SrNi4Sn2, (101) film, about 8 Å thick, with Pt for the outermost Ni; HSE06; N(E) within ~0.2 eV of E<sub>F</sub> 0.419 states/eV per atom
Pd<sub>6</sub>Al<sub>5</sub>(001) surface (Immm, orthorhombic), 6.4 Å thick film; HISS (remark: doubtful); N(E) within ~0.2 eV of E<sub>F</sub> 0.317 states/eV per atom
Ta<sub>6</sub>Ru<sub>5</sub>Rh(100) surface (C2/m, monoclinic), 12.5 Å thick film; HSE06; N(E) within ~0.2 eV of E<sub>F</sub> 0.623 states/eV per atom
La<sub>5</sub>As<sub>4</sub>Bi(110) surface (I4/mmm, tetragonal), 12.4 Å thick film; PBEsol; N(E) within ~0.2 eV of E<sub>F</sub> 0.092 states/eV per atom
Sr<sub>3</sub>RhN<sub>3</sub>(0001) surface (P6<sub>3</sub>/m, hexagonal), 5.3 Å thick film; r²SCAN; N(E) within ~0.2 eV of E<sub>F</sub> 1.214 states/eV per atom
Ta<sub>5</sub>W<sub>4</sub>Zn (P4/mmm, tetragonal); r²SCAN; N(E) within ~0.2 eV of E<sub>F</sub> 0.642 states/eV per atom
Ti<sub>2</sub>NbIn(001) surface (Cmcm, orthorhombic), 9.4 Å thick film; AM05; N(E) within ~0.2 eV of E<sub>F</sub> 1.351 states/eV per atom
ScPtGe(001) surface (Pnma, orthorhombic), 11.1 Å thick film; WC (remark: doubtful); N(E) within ~0.2 eV of E<sub>F</sub> 0.513 states/eV per atom
TiRh2 (Pnma), (001) surface, 15.6 Å film; LDA; N(E) within ~0.2 eV of E<sub>F</sub> 0.687 states/eV per atom
Nb<sub>8</sub>Ir (I4/mmm, tetragonal); PBEsol; N(E) within ~0.2 eV of E<sub>F</sub> 0.779 states/eV per atom
Mg<sub>4</sub>La<sub>2</sub>PtAg(110) surface (Amm2, orthorhombic), 9.7 Å thick film; SCAN+rVV10; N(E) within ~0.2 eV of E<sub>F</sub> 0.711 states/eV per atom
Sc<sub>2</sub>FeAl<sub>4</sub>Ge<sub>2</sub>(001) surface (I4/mmm, tetragonal), 9.4 Å thick film; LDA (remark: doubtful); N(E) within ~0.2 eV of E<sub>F</sub> 0.339 states/eV per atom
NiTi(100) surface (P2<sub>1</sub>/m, monoclinic), 5.6 Å thick film; r²SCAN; N(E) within ~0.2 eV of E<sub>F</sub> 0.929 states/eV per atom
HfTi2O (Cmmm); PBEsol; N(E) within ~0.2 eV of E<sub>F</sub> 0.513 states/eV per atom; average v<sub>F</sub> 3.305 10⁵ m/s; shear modulus (VRH average) 100.2 GPa; Young's modulus (Voigt–Reuss–Hill average) 249.2 GPa; Poisson's ratio (Hill) 0.243; longitudinal acoustic velocity (polycrystalline average) 5.892 km s⁻¹
ZrPtIn(110) surface (F-43m, cubic), 4.5 Å thick film; r²SCAN+SOC; N(E) within ~0.2 eV of E<sub>F</sub> 1.140 states/eV per atom
MgScHfFe (P4mm, tetragonal); LDA; N(E) within ~0.2 eV of E<sub>F</sub> 0.784 states/eV per atom; average v<sub>F</sub> 3.240 10⁵ m/s
purple plague (AuAl2) (Fm-3m), (311) surface, 9.1 Å film; r²SCAN+SOC; N(E) within ~0.2 eV of E<sub>F</sub> 0.441 states/eV per atom
CaInF6 (Fm-3m), (001) surface, 12.9 Å film; r²SCAN; N(E) within ~0.2 eV of E<sub>F</sub> 2.051 states/eV per atom
Y<sub>4</sub>Sc<sub>3</sub> (I4/mmm, tetragonal); PBEsol; N(E) within ~0.2 eV of E<sub>F</sub> 1.672 states/eV per atom
ZrNiSi (Imm2), (100) surface, 7.8 Å film; HSE06; N(E) within ~0.2 eV of E<sub>F</sub> 0.598 states/eV per atom
LaBi<sub>3</sub>(100) surface (I4/mmm, tetragonal), 4.7 Å thick film; LDA (VWN); N(E) within ~0.2 eV of E<sub>F</sub> 0.714 states/eV per atom
TaMoSe<sub>4</sub> (Pmma, orthorhombic), two-dimensional (2D) nanosheet, 4-layer-thick film; r²SCAN+D3(BJ); N(E) within ~0.2 eV of E<sub>F</sub> 0.529 states/eV per atom
Zr<sub>5</sub>RuCo<sub>4</sub>(110) surface (P4/mmm, tetragonal), 6.7 Å thick film; PBEsol; N(E) within ~0.2 eV of E<sub>F</sub> 0.770 states/eV per atom; electron spin polarization in an energy window around E<sub>F</sub> 0.70 %; largest local magnetic moment (spin contribution) 0.389 μB
NiSi(001) surface (Pmmn, orthorhombic), 9.4 Å thick film; r²SCAN; N(E) within ~0.2 eV of E<sub>F</sub> 0.397 states/eV per atom
Ba2CuN2 (I4/mmm); TASK; N(E) within ~0.2 eV of E<sub>F</sub> 0.721 states/eV per atom
Pd<sub>2</sub>AsSe(001) surface (P2<sub>1</sub>/c, monoclinic), 8.5 Å thick film; AM05; N(E) within ~0.2 eV of E<sub>F</sub> 0.469 states/eV per atom
PtPdZn<sub>4</sub>(100) surface (C2/m, monoclinic), 4.1 Å thick film; HSE06; N(E) within ~0.2 eV of E<sub>F</sub> 0.321 states/eV per atom
Ta<sub>2</sub>Cr (I4/mmm, tetragonal); LDA; N(E) within ~0.2 eV of E<sub>F</sub> 1.157 states/eV per atom; average v<sub>F</sub> 3.811 10⁵ m/s
BaPt4Si4 (I4/m), (100) surface, 16.9 Å film; HSE06 (remark: doubtful); N(E) within ~0.2 eV of E<sub>F</sub> 0.212 states/eV per atom
Hf<sub>2</sub>Sb(001) surface (I4/mmm, tetragonal), 9.4 Å thick film; HSEsol; N(E) within ~0.2 eV of E<sub>F</sub> 1.140 states/eV per atom
YAu2Ga2 (P4/nmm), (100) surface, 4.3 Å film; MS1 (remark: doubtful: the cells may differ in a second way, such as a distortion that only some of them made, so their differences needn't come from the stated change); N(E) within ~0.2 eV of E<sub>F</sub> 0.731 states/eV per atom
IrAu8 (I4/mmm); BEEF-vdW; N(E) within ~0.2 eV of E<sub>F</sub> 0.514 states/eV per atom